DFT results

Within DFT-r2SCAN, Al2Ga2GeAs2Se (C2, no. 5) is found to have a harmonic mean of the directional hole effective masses of 0.267 m₀, a highest phonon frequency at q = 0 for the cell used in the calculation of 378.9 1/cm and a formation energy referenced to the I-42m phases of Ga4GeAs2Se and Al4GeAs2Se of 0.364 meV atom⁻¹.
NiAuPb2 (P-3m1, no. 164) was studied in vdW-DF2 (remark: without LO-TO splitting), where its highest phonon wavenumber at q = 0 (without LO–TO splitting) equals 142 1/cm.
Within DFT (LDA), Ga2Te2BrI (Cm, no. 8) is found to have a volume of 31.9 Å³ per atom.
Within HSE06+D3(BJ), Sb4Se4BrCl3 (P3m1, no. 156) is found to have a calculated smallest direct gap of 1.448 eV.
MgHfZn (P4/nmm, no. 129) was studied in MACE-MPA-0 (machine-learned potential) (remark: doubtful: it relaxed to a cell whose proportions differ from the given one's by over 8%), where its elastic tensor component C44 equals 51.88 GPa, its Poisson's ratio (Hill) equals 0.279, its longitudinal wave speed cL in a polycrystal equals 3.906 km/s, its transverse acoustic velocity vT in polycrystalline form equals 2.164 km/s and its Debye temperature ΘD from the average sound velocity equals 266.8 K.
Within DFT-PBEsol, K3HCl2 (P-3m1) is found to have a softest optical mode frequency at q = 0 (negative if unstable) of 66.32 1/cm, an average high-frequency dielectric constant of 2.511, a directionally averaged long-wavelength refractive index of 1.585 and an extraordinary minus ordinary refractive index of -0.004.
Within DFT-PBEsol, Cd3MgS3Se (R3m, no. 160) is found to have a calculated band gap of 1.35 eV.
Ti5Cu3 (P4/mmm, no. 123) was studied in DFT-PBEsol (remark: without LO-TO splitting), where its highest phonon wavenumber at q = 0 (without LO–TO splitting) equals 297 1/cm.